* Hf4NO [P21/c], (110) surface, 9.3 Å film: DFT-HSE06 work function Φ 3.1 eV
* TaCuGaAl [Pmmm], neutral Cu-on-Ta antisite, 32-atom cell: r2SCAN+SOC N(E) within ~0.4 eV of EF 0.267 states/eV per atom
* Ga₄Al₂PAs₅ [No. 146], neutral vacancy on the aluminum sublattice (V_Al) (site 2 of 2), 48-atom supercell: DFT (LDA) (remark: doubtful: the moment doesn't fit the electron count, so bands are partly filled on this k-mesh) net spin magnetisation per cell 0.560 μB, largest atomic spin magnetic moment 0.044 μB
* Ti3GeO8 [P-4m2]: DFT-r2SCAN computed largest energy gap near the Fermi level 2.411 eV, computed HOMO-LUMO gap 2.411 eV
* ordered Sn₀.₁Si₀.₄Ge₀.₅ [No. 160], neutral vacancy on the germanium sublattice (V_Ge) (site 2 of 5), 30-atom supercell: DFT-r2SCAN N(E) within ~0.4 eV of EF 0.186 states/eV per atom
* Ti₃GaCN [No. 164], neutral vacancy on the titanium sublattice (V_Ti) (next to 6 N), 48-atom supercell: PBEsol+DMFT long-time d-shell moment in the paramagnet (maximum over sites) 0.113 μB, max. d-shell μ_inst 1.537 μB
* Rh₂CuAl [No. 123], neutral copper-on-rhodium antisite (Cu_Rh), relative to the pure elements, supercell of 32 atoms: PET-OMAD-S (machine-learned potential) E_form 0.3 eV
* CrMoRu₆Al₄ [No. 38]: DFT-r2SCAN N(E) within ~0.4 eV of EF 0.447 states/eV per atom, spin polarization near the Fermi level 25.29 %, largest atomic spin magnetic moment 2.364 μB, formation energy referenced to the Cmmm phases of CrRu₃Al₂ and MoRu₃Al₂ -23.44 meV/atom
* 2H-MoSe₂ [No. 194]: DFT (LDA) computed largest energy gap near the Fermi level 0.821 eV, computed HOMO-LUMO gap 0.821 eV [lab value: band gap 1.1 eV (indirect)]
* Cs₃Ag₃P₂ [No. 166]: r2SCAN+SOC computed largest energy gap near the Fermi level 1.767 eV, computed HOMO-LUMO gap 1.767 eV
* K2Sb2SeTe3 [P1], neutral Sb vacancy (site 1 of 2), 32-atom cell, from the pure elements: DFT-PBEsol E_form 1.7 eV
* MgTa₂O₆ [No. 136], substitutional gold impurity at the tantalum site (Au_Ta), 1 out of 8: DFT-HSE06 computed HOMO-LUMO gap 2.333 eV
* Zr₂Nb₂C₃(001) surface [No. 12], t_film = 5.3 Å: DFT-r2SCAN N(E) within ~0.2 eV of EF 0.637 states/eV per atom
* Cd₂ZnSeTe₂ [No. 8], substitutional bromine impurity at the selenium site (Br_Se), 1 out of 6: DFT-r2SCAN lattice parameter along the a axis 7.671 Å, unit-cell edge length b 13.55 Å, lattice parameter c 7.178 Å, average distance from the dopant site to its 4 nearest neighbors 2.807 Å, relative change in mean atomic volume 1.569 %
* Zr₃Ag₃S₈ [No. 166], substitutional indium impurity at the silver site (In_Ag) (6-fold site), 1 out of 6: DFT-r2SCAN N(E) within ~0.4 eV of EF 0.042 states/eV per atom
* Co₂AgAl(11-20) surface [No. 187], t_film = 6.7 Å: DFT-HSE06 magnetic moment 1.0 Bohr magnetons per atom